Calculated properties

crystal; space group; system; functional; remark; result
RuTi; Pm-3m; vacancy-mediated Ga diffusion, on the Ru sublattice, in a pair with one Ru vacancy; r2SCAN; -; "Bader charge on Ga at the saddle point -0.86 e; μ(Ga) at the transition state 0 μ_B; relaxation volume ΔV_rel at the transition state 3.4 Å^3; d_min(Ga-Ti) at the TS 2.68 angstrom; d_min(Ga-Ru) at the TS 2.98 angstrom"
interstitial Ga in amorphous MoN; -; seeded in the largest open-volume sites and relaxed, site-averaged; r2SCAN; a learned potential made the glass; "electrons lost by Ga at the lowest-barrier hop's transition state (Bader analysis) 0.98 e; volume of the Bader basin of Ga at the easiest hop's saddle 11.3 Å^3; magnetic moment on Ga at the transition state for the lowest-energy-barrier hop 0 μ_B; Ga nearest-neighbor distance in the transition state of the easiest hop 1.95 angstrom"
interstitial Ga in amorphous Pd80Si20; -; seeded in the largest open-volume sites and relaxed, site-averaged; r2SCAN; a learned potential made the glass; "atoms-in-molecules (AIM) charge on Ga in its relaxed site 0.68 e; volume enclosed by the zero-flux surfaces around Ga at its equilibrium site 11.3 Å^3; μ(Ga) at the equilibrium site 0 μ_B; distance from Ga to its nearest neighbor at rest 2.45 angstrom"
GaN; -; Li on the Ga site next to Si on the Ga site (LiGa–SiGa), charge state -1; r2SCAN; -; "Ga Bader charge averaged over 3 atoms located 4.2 Å from the center of the defect 1.61 e; Ga Bader charge averaged over 2 atoms located 4.5 Å from the center of the defect 1.61 e"